{"formula": "ferrous pyrophosphate", "sg": "#12", "xc": "hybrid DFT (HSE06)", "highest spin moment of any atom [Bohr magnetons]": 3.726}